Computed values

When wurtzite-type GaN with lithium substituted on 2.08% and zirconium on 4.17% of the cation sites (zero pressure, one Ga45Zr2LiN48 SQS, single-domain state) is calculated with hybrid DFT (HSE06) (remark: the same calculation in r2SCAN+rVV10 missed its lab check), the d33 is 3.5 pm/V, the d31 is -1.7 pm/V, the d15 is -3.1 pm/V and the film piezoelectric modulus d33,f under substrate clamping, along c is 2.60 pm/V.

When polar orthorhombic ZrO2 (space group 29) with cation-site Sr at 3.12% and compensating O vacancies on 1.56% of the O sublattice (at zero stress, single quasirandom Zr31SrO63 supercell without domain walls, tensor axes: 1 long axis, 3 along P (P = 0 in fluorite)) is calculated with DFT-PBEsol (remark: not checked against measurements), the d33 is -2.5 pm/V, the d31 is -1.7 pm/V, the d32 is -3.8 pm/V, the d15 is -3.2 pm/V, the d24 is 8.9 pm/V and the film piezoelectric modulus d33,f under substrate clamping, along c is -4.27 pm/V.

When wurtzite AlN with Li on 4.17% of the cation sites and P on 4.17% of the cation sites (stress-free, one quasi-random Al44Li2P2N48 cell, single domain) is calculated with hybrid DFT (HSE06) (remark: the same calculation in r2SCAN+rVV10 missed its lab check), the d33 is 5.6 pm/V, the d31 is -2.3 pm/V, the d15 is -2.6 pm/V and the film piezoelectric modulus d33,f under substrate clamping, along c is 4.27 pm/V.

When wurtzite-type GaN with beryllium substituted on 4.17% and tin on 4.17% of the cation sites (zero pressure, one Ga44Be2Sn2N48 SQS, single-domain state) is calculated with DFT (r2SCAN) (remark: the same calculation in r2SCAN+rVV10 missed its lab check), the d33 is 2.5 pm/V, the d31 is -1.3 pm/V, the d15 is -2.8 pm/V and the film piezoelectric modulus d33,f under substrate clamping, along c is 1.87 pm/V.

We ran hybrid DFT (HSE06) on wurtzite AlN with Li on 16.7% of the cation sites and V on 16.7% of the cation sites (stress-free, one quasi-random Al32Li8V8N48 cell, single domain) (remark: the same calculation in r2SCAN+rVV10 missed its lab check; only r2SCAN+rVV10 found the lowest electronic state) and found that its d33 is 20.2 pm/V, its d31 is -5.4 pm/V, its d15 is -3.0 pm/V and its film piezoelectric modulus d33,f under substrate clamping, along c is 14.41 pm/V.

We ran r²SCAN+rVV10 on polar orthorhombic HfO2 (space group 29) with cation-site Mn at 6.25% and compensating O vacancies on 3.12% of the O sublattice (at zero stress, single quasirandom Hf30Mn2O62 supercell without domain walls, tensor axes: 1 long axis, 3 along P (P = 0 in fluorite)) (remark: not checked against measurements) and found that its d33 is -1.6 pm/V, its d31 is -2.2 pm/V, its d32 is -2.2 pm/V, its d15 is -2.3 pm/V, its d24 is 6.3 pm/V and its film piezoelectric modulus d33,f under substrate clamping, along c is -2.98 pm/V.

We ran DFT-PBEsol on Sc,F-codoped polar orthorhombic HfO2 (Pca2₁) with Sc on 3.12% of cation sites and F on 1.56% of anion sites (at zero stress, single quasirandom Hf31ScO63F supercell without domain walls, tensor axes: 1 long axis, 3 along P (P = 0 in fluorite)) (remark: not checked against measurements) and found that its d33 is -1.9 pm/V, its d31 is -2.6 pm/V, its d32 is -1.9 pm/V, its d15 is -2.6 pm/V, its d24 is 7.2 pm/V and its film piezoelectric modulus d33,f under substrate clamping, along c is -3.31 pm/V.

We ran DFT (LDA) on w-GaN with 8.33% As on the anion sublattice (unstrained single-domain Ga48N44As4 supercell) (remark: the same calculation in r2SCAN+rVV10 missed its lab check) and found that its d33 is 2.8 pm/V, its d31 is -1.4 pm/V, its d15 is -3.0 pm/V and its film piezoelectric modulus d33,f under substrate clamping, along c is 2.16 pm/V.

When Pca2_1 ZrO2:Mo with 12.5% Mo and 6.25% charge-compensating vacancies, both on the cation sublattice (at zero stress, single quasirandom Zr26Mo4O64 supercell without domain walls, tensor axes: 1 long axis, 3 along P (P = 0 in fluorite)) is calculated with hybrid DFT (HSE06) (remark: not checked against measurements; the polar phase is strongly distorted; uncertain, as one strain is very soft; functionals disagree widely), the d33 is 1.5 pm/V.

When wurtzite-type AlN with beryllium substituted on 25% and titanium on 25% of the cation sites (zero pressure, one Al24Be12Ti12N48 SQS, single-domain state) is calculated with DFT (LDA) (remark: the same calculation in r2SCAN+rVV10 missed its lab check; linear only in small strains), the d33 is 33.2 pm/V, the d31 is -10.5 pm/V, the d15 is -0.6 pm/V and the film piezoelectric modulus d33,f under substrate clamping, along c is 18.34 pm/V.

When wurtzite BeO with Mg on 41.7% of the cation sites (stress-free, one quasi-random Be28Mg20O48 cell, single domain) is calculated with r²SCAN+rVV10 (remark: not checked against measurements; uncertain, as one strain is very soft), the d33 is 16.7 pm/V, the d31 is -7.0 pm/V and the d15 is -2.1 pm/V.

When wurtzite-type GaN with zinc substituted on 8.33% and tantalum on 4.17% of the cation sites (zero pressure, one Ga42Zn4Ta2N48 SQS, single-domain state) is calculated with DFT-PBEsol (remark: the same calculation in r2SCAN+rVV10 missed its lab check), the d33 is 3.3 pm/V, the d31 is -1.6 pm/V, the d15 is -3.2 pm/V and the film piezoelectric modulus d33,f under substrate clamping, along c is 2.35 pm/V.